First-principles data

With PBEsol on r2SCAN geometries, we obtain for titanium diffusing by the vacancy mechanism in nickel disilicide [Fm-3m, No. 225] (substitutional on the Ni site, paired with a Ni vacancy, chemical potentials limited by the elemental phases or spontaneous vacancy formation, competing compounds neglected) (remark: the same calculation in r2SCAN missed its lab check; an upper bound; diffusion in real samples may be far faster) a Ni-rich activation energy for diffusion via equilibrium vacancies of 3.71 eV and a Si-rich activation energy for diffusion via equilibrium vacancies of 2.36 eV.
With RPBE on r2SCAN geometries, we obtain for silver diffusing by the vacancy mechanism in molybdenum monocarbide [P-6m2, No. 187] (substitutional on the Mo site, paired with a Mo vacancy, chemical potentials limited by the elemental phases or spontaneous vacancy formation, competing compounds neglected) (remark: the same calculation in r2SCAN missed its lab check; diffusion in real samples may be far faster) a Mo-rich activation energy for diffusion via equilibrium vacancies of 7.99 eV and a C-rich activation energy for diffusion via equilibrium vacancies of 7.63 eV.
Calculations on Ir migration by the vacancy mechanism in Ta2C [P-3m1] (on Ta's site, paired with a vacancy of Ta, rich limits set by the pure elements or spontaneous vacancies, ignoring other compounds) with RPBE on r2SCAN geometries (remark: the same calculation in r2SCAN missed its lab check; diffusion in real samples may be far faster) yield a Ta-rich activation energy for diffusion via equilibrium vacancies of 7.16 eV and a C-rich activation energy for diffusion via equilibrium vacancies of 6.17 eV.
With RPBE on r2SCAN geometries, we obtain for molybdenum diffusing by the vacancy mechanism in niobium trialuminide [I4/mmm, No. 139] (Mo on an Al site next to an Al vacancy, the lowest-energy complex having Mo shifted to Nb's site, μ limits set by elemental references or spontaneous vacancies, other phases excluded) (remark: the same calculation in r2SCAN missed its lab check; an upper bound; diffusion in real samples may be far faster) a Nb-rich activation energy for diffusion via equilibrium vacancies of 2.16 eV and an Al-rich activation energy for diffusion via equilibrium vacancies of 2.72 eV.
Calculations on manganese diffusing by the vacancy mechanism in dimolybdenum carbide [Pbcn, No. 60] (on the Mo site, paired with a V_Mo, axes a < c < b, rich limits from the pure elements or spontaneous vacancy formation, competing phases ignored) with optB86b-vdW on r2SCAN geometries (remark: the same calculation in r2SCAN missed its lab check; a lower path may be missing; diffusion in real samples may be far faster) yield a Mo-rich activation energy for diffusion via equilibrium vacancies of 5.24 eV and a C-rich activation energy for diffusion via equilibrium vacancies of 4.96 eV.
With RPBE on r2SCAN geometries, we obtain for cadmium diffusing by the vacancy mechanism in Ti2CN [I41/amd, No. 141] (ordered-alloy cell, substitutional defect at Ti as a complex with a Ti monovacancy) (remark: the same calculation in r2SCAN missed its lab check; diffusion in real samples may be far faster) an activation energy of diffusion with equilibrium vacancies, referenced to bulk Ti of 9.05 eV.
Calculations on Au migration by the vacancy mechanism in Ta2AlC [P63/mmc] (on Al's site, paired with a vacancy of Al) with r²SCAN (remark: this method missed its lab check; diffusion in real samples may be far faster) yield an activation energy of diffusion with equilibrium vacancies, referenced to bulk Al of 3.69 eV.
With r²SCAN, we obtain for Na migration by the vacancy mechanism in Ru2Al3 [I4/mmm] (on Ru's site, paired with a vacancy of Ru, rich limits set by the pure elements or spontaneous vacancies, ignoring other compounds) (remark: this method missed its lab check; an upper bound; diffusion in real samples may be far faster) a Ru-rich activation energy for diffusion via equilibrium vacancies of 5.28 eV and an Al-rich activation energy for diffusion via equilibrium vacancies of 3.37 eV.
Calculations on chromium diffusing by the vacancy mechanism in rhodium silicide [Pnma, No. 62] (substitutional on the Rh site, paired with a Rh vacancy, b < a < c setting, chemical potentials limited by the elemental phases or spontaneous vacancy formation, competing compounds neglected) with PBEsol on r2SCAN geometries (remark: the same calculation in r2SCAN missed its lab check; an upper bound; diffusion in real samples may be far faster) yield a Rh-rich activation energy for diffusion via equilibrium vacancies of 5.67 eV and a Si-rich activation energy for diffusion via equilibrium vacancies of 3.90 eV.
With r²SCAN, we obtain for Sn migration by the vacancy mechanism in W2C [P-31m] (on W's site, paired with a vacancy of W, rich limits set by the pure elements or spontaneous vacancies, ignoring other compounds) (remark: this method missed its lab check; diffusion in real samples may be far faster) a W-rich activation energy for diffusion via equilibrium vacancies of 3.71 eV and a C-rich activation energy for diffusion via equilibrium vacancies of 3.66 eV.
Calculations on indium diffusing by the vacancy mechanism in TiAlN2 [I41/amd, No. 141] (ordered-alloy cell, substitutional defect at N as a complex with a N monovacancy) with PBEsol on r2SCAN geometries (remark: the same calculation in r2SCAN missed its lab check; an upper bound; diffusion in real samples may be far faster) yield an activation energy of diffusion with equilibrium vacancies, referenced to N2 of 5.85 eV.
Calculations on Y migration by the vacancy mechanism in PtAl2 [Fm-3m] (on Al's site, paired with a vacancy of Al, rich limits set by the pure elements or spontaneous vacancies, ignoring other compounds) with optB86b-vdW on r2SCAN geometries (remark: the same calculation in r2SCAN missed its lab check; may not be converged with the cell's size; diffusion in real samples may be far faster) yield a Pt-rich activation energy for diffusion via equilibrium vacancies of 1.38 eV and an Al-rich activation energy for diffusion via equilibrium vacancies of 2.71 eV.
With PBEsol on r2SCAN geometries, we obtain for Be migration by the vacancy mechanism in Ru [P63/mmc] (on Ru's site, paired with a vacancy of Ru) (remark: the same calculation in r2SCAN missed its lab check on differences between solutes) a diffusion activation energy at the equilibrium vacancy concentration of 4.55 eV and an E_a for diffusion at constant c_v of 1.51 eV.
With RPBE on r2SCAN geometries, we obtain for bismuth diffusing by the vacancy mechanism in tantalum mononitride [P-6m2, No. 187] (substitutional on the Ta site, paired with a Ta vacancy, chemical potentials limited by the elemental phases or spontaneous vacancy formation, competing compounds neglected) (remark: the same calculation in r2SCAN missed its lab check; a structure wasn't relaxed in its final electronic state; diffusion in real samples may be far faster) a Ta-rich activation energy for diffusion via equilibrium vacancies of 5.86 eV and a N-rich activation energy for diffusion via equilibrium vacancies of 3.97 eV.
With optB86b-vdW on r2SCAN geometries, we obtain for Mn migration by the vacancy mechanism in TiTaN2 [I41/amd] (an ordered alloy, on N's site, paired with a vacancy of N) (remark: the same calculation in r2SCAN missed its lab check; a lower path may be missing; diffusion in real samples may be far faster) an activation energy of diffusion with equilibrium vacancies, referenced to N2 of 4.05 eV.
Calculations on osmium diffusing by the vacancy mechanism in ruthenium monosilicide [Pm-3m, No. 221] (substitutional on the Ru site, paired with a Ru vacancy, chemical potentials limited by the elemental phases or spontaneous vacancy formation, competing compounds neglected) with optB86b-vdW on r2SCAN geometries (remark: the same calculation in r2SCAN missed its lab check; sensitive to the numerical settings; diffusion in real samples may be far faster) yield a Ru-rich activation energy for diffusion via equilibrium vacancies of 5.61 eV and a Si-rich activation energy for diffusion via equilibrium vacancies of 5.01 eV.